{"formula": "Zr₂TaGe₆", "sg": "C222", "case": "(001)-oriented surface, 6.9 Å thick", "xc": "DFT-HSE06", "work function [eV]": 3.8}
{"formula": "SrRhGa", "sg": "P4/nmm", "case": "(100)-oriented surface, 8.7 Å thick", "xc": "DFT-PBEsol", "work function [eV]": 3.1}
{"formula": "ScHfAg₄", "sg": "P4/mmm", "case": "(110)-oriented surface, 9.9 Å thick", "xc": "DFT (LDA)", "work function [eV]": 4.2}
{"formula": "La₂Cu₂Ga", "sg": "Immm", "case": "(100)-oriented surface, 4.3 Å thick", "xc": "EV93", "work function [eV]": 2.4}
{"formula": "SrAuP", "sg": "I4̄m2", "case": "(100)-oriented surface, 8.6 Å thick", "xc": "DFT (LDA)", "work function [eV]": 3.4}
{"formula": "Sn₃CuO₄", "case": "freestanding sheet", "xc": "r²SCAN+rVV10", "remark": "doubtful", "work function [eV]": 4.8}
{"formula": "BaRuZnP", "case": "(100) film, about 8 Å thick (on the ordered crystal's own axes), with Ni for the outermost Ru", "xc": "DFT-r2SCAN", "work function [eV]": 2.4}
{"formula": "Y₅PtZn₄", "sg": "P4/mmm", "case": "(101)-oriented surface, 3.5 Å thick", "xc": "DFT-r2SCAN", "work function [eV]": 3.5}
{"formula": "LiZrRhSn", "sg": "F4̄3m", "case": "(110)-oriented surface, 6.8 Å thick", "xc": "N12", "work function [eV]": 2.9}
{"formula": "LaPdNiGe₂", "sg": "P4/nmm", "case": "(100)-oriented surface, 8.4 Å thick", "xc": "SOGGA", "work function [eV]": 3.9}
{"formula": "MgVGe", "sg": "P4/nmm", "case": "(100) surface, 9.5 Å film", "xc": "DFT-r2SCAN", "work function [eV]": 4.4}
{"formula": "IrTe₅", "sg": "C2/m", "case": "(010)-oriented surface, 10.2 Å thick", "xc": "r²SCAN+SOC", "work function [eV]": 4.8}
{"formula": "YSc₂Pd₄In", "sg": "R3̄m", "case": "(101̄0)-oriented surface, 6.7 Å thick", "xc": "DFT-r2SCAN", "work function [eV]": 3.4}
{"formula": "CuIn4", "sg": "P4/nbm", "case": "(001) surface, 5.8 Å film", "xc": "HSEsol", "remark": "doubtful", "work function [eV]": 4.1}
{"formula": "MoCoGa", "sg": "I4mm", "case": "(100)-oriented surface, 11.0 Å thick", "xc": "vdW-DF2", "remark": "doubtful", "work function [eV]": 4.4}
{"formula": "TiV₂Ru", "sg": "F4̄3m", "case": "(110)-oriented surface, 4.2 Å thick", "xc": "DFT-HSE06", "work function [eV]": 4.4}
{"formula": "In₂AlNAs₂", "sg": "I4̄m2", "case": "(100)-oriented surface, 7.9 Å thick", "xc": "optPBE-vdW", "work function [eV]": 4.9}
{"formula": "ytterbium oxide bromide", "sg": "P4/nmm", "case": "freestanding sheet, 2 layers thick", "xc": "r²SCAN+D4", "work function [eV]": 7.1}
{"formula": "Ti₂Pd₂In", "sg": "P4/mbm", "case": "(100)-oriented surface, 11.0 Å thick", "xc": "r²SCAN+SOC", "work function [eV]": 3.9}
{"formula": "SrAu₃Sn₂", "sg": "C2/m", "case": "(100)-oriented surface, 8.3 Å thick", "xc": "DFT (LDA)", "work function [eV]": 4.0}
{"formula": "Mo₂ReS₅Te", "sg": "Cm", "case": "freestanding sheet, 2 layers thick", "xc": "rVV10", "remark": "doubtful", "work function [eV]": 4.8}
{"formula": "Sr₂Pt₂Pd₂P₃", "sg": "I4̄m2", "case": "(100)-oriented surface, 6.3 Å thick", "xc": "r²SCAN+D3(BJ)-ATM", "work function [eV]": 4.0}
{"formula": "RuRh2Pt6", "sg": "C2/m", "case": "(010) surface, 7.7 Å film", "xc": "DFT-PBEsol", "work function [eV]": 5.5}
{"formula": "Ba₂Au₂Sn", "sg": "Immm", "case": "(010)-oriented surface, 12.8 Å thick", "xc": "r²SCAN+SOC", "work function [eV]": 3.2}
{"formula": "Ag₄Al", "sg": "I4/m", "case": "(110)-oriented surface, 4.5 Å thick", "xc": "DFT-HSE06", "work function [eV]": 3.8}
{"formula": "TaPt", "sg": "P4/nmm", "case": "(110)-oriented surface, 14.2 Å thick", "xc": "DFT-r2SCAN", "work function [eV]": 4.8}
{"formula": "Co₂CuAl₃", "sg": "P4/mmm", "case": "(101)-oriented surface, 5.4 Å thick", "xc": "HSE12s", "remark": "doubtful: the cells may be in different spin or electronic states, so their differences needn't come from the stated change", "work function [eV]": 4.2}
{"formula": "Mg₃Zn₂In", "sg": "P4/mmm", "case": "(110)-oriented surface, 6.9 Å thick", "xc": "r²SCAN+SOC", "remark": "doubtful: the cells may differ in a second way, such as a distortion that only some of them made, so their differences needn't come from the stated change", "work function [eV]": 4.0}
{"formula": "ScCu₃Ga₂", "sg": "P6₃/mmc", "case": "(101̄0)-oriented surface, 3.6 Å thick", "xc": "DFT (LDA)", "work function [eV]": 4.5}
{"formula": "perovskite rubidium copper trifluoride", "sg": "I4/mcm", "case": "(100)-oriented surface, 11.8 Å thick", "xc": "r²SCAN+SOC", "work function [eV]": 6.0}
{"formula": "Ru₂Ir₂CuAl₃", "sg": "R3̄m", "case": "(112̄0)-oriented surface, 8.4 Å thick", "xc": "DFT-HSE06", "work function [eV]": 4.9}
{"formula": "SrMgAgAl₂", "sg": "Imm2", "case": "(010)-oriented surface, 9.0 Å thick", "xc": "HSE12s", "work function [eV]": 3.2}